Computed values

Calculations on the etch step (*O)2Si(OH)2 + H2O(g) → (*O)Si(OH)3 + *OH (H2O breaking the Si-O back bond, with a neighbouring group of the surface as the proton's relay; once the site has reacted with 1 H2O) on amorphous SiO₂ with a surface OH density of 4.1 nm⁻² (Si site, reactant r(Si-O) = 1.62, 1.63, 1.63, 1.64 Å, rupture of the 1.64 Å bond, A_cell = 1.45 nm²) with HSE06-D3(BJ)//r2SCAN+rVV10 (remark: one patch of a glass that a learned potential made; one site of one small amorphous model; the surface is metastable, as it has a lower form) yield a calculated gap of the thin slab with its surface states (before the step) of 7.13 eV, a highest occupied level of the slab (before the step, relative to vacuum) of -8.86 eV, a lowest unoccupied level of the slab (before the step, relative to vacuum) of -1.73 eV and a calculated gap of the thin slab with its surface states (with the products adsorbed) of 7.21 eV.

With HSE06-D3(BJ)//r2SCAN+rVV10, we obtain for the etch step (*N)3SiF + H2O(g) → (*N)2SiF(OH) + *NH (H2O breaking the Si-N back bond) on amorphous Si₃N₄ slab bearing 4.3 NH₂ and 4.3 NH per square nanometer of surface (Si center, neighbors before reaction F (1.61 Å), N (1.74 Å), N (1.74 Å) and N (1.75 Å), scission of the 1.74 Å bond, 1.16 nm² cell) (remark: one patch of a glass that a learned potential made; one site of one small amorphous model; the surface is metastable, as it has a lower form) a calculated gap of the thin slab with its surface states (before the step) of 4.51 eV, a highest occupied level of the slab (before the step, relative to vacuum) of -5.37 eV, a lowest unoccupied level of the slab (before the step, relative to vacuum) of -0.86 eV and a calculated gap of the thin slab with its surface states (at the transition state) of 4.38 eV.

With HSE06-D3(BJ)//r2SCAN+rVV10, we obtain for the etch step (*Si)2(*SiH)CH + H(g) → (*Si)2CH2 + *SiH• (H• breaking the C-Si dimer bond, from the C side; C in place of the reacting Si atom) on Si(100)(2×1) with two H atoms per dimer (one on each Si) (simulation cell of 1.18 nm²) (remark: its k-points omit Γ, so the gap may be too wide) a calculated gap of the thin slab with its surface states (before the step) of 2.08 eV, a highest occupied level of the slab (before the step, relative to vacuum) of -5.45 eV, a lowest unoccupied level of the slab (before the step, relative to vacuum) of -3.37 eV, a calculated gap of the thin slab with its surface states (after the step, with any gaseous product gone) of 1.65 eV, a highest occupied level of the slab (after the step, with any gaseous product gone, relative to vacuum) of -5.28 eV and a lowest unoccupied level of the slab (after the step, with any gaseous product gone, relative to vacuum) of -3.63 eV.